First-principles data

We ran TPSS on CaLa2O4 (Fd-3m) (remark: doubtful: it includes the strain energy of another functional's geometry) and found that its energy of formation is -3.21 eV/atom.
When ZrPd2Ga (Fm-3m) is calculated with DFT (LDA) (remark: doubtful: it includes the strain energy of another functional's geometry), the energy of formation is -0.77 eV/atom.
When MnNbSe₃ (No. 11) is calculated with rVV10, the energy of formation is -0.62 eV/atom.
We ran rMS-RPBEl on Pb3RuFe2O9 (P4/mmm) (remark: doubtful) and found that its energy of formation is -0.89 eV/atom.
When Mn₃AuN (No. 115) is calculated with DFT-PBEsol (remark: doubtful: two programs disagree under PBEsol), the energy of formation is -0.31 eV/atom.
When Hf₅FeZn₄ (No. 123) is calculated with DFT-HSE06 (remark: doubtful: it includes the strain energy of another functional's geometry), the energy of formation is -0.14 eV/atom.
We ran RPA@r2SCAN on MgTiN₂ (No. 141) and found that its energy of formation is -1.39 eV/atom.
We ran vdW-DF-cx on CuMg2GaTe4 (I-42m) and found that its energy of formation is -0.47 eV/atom.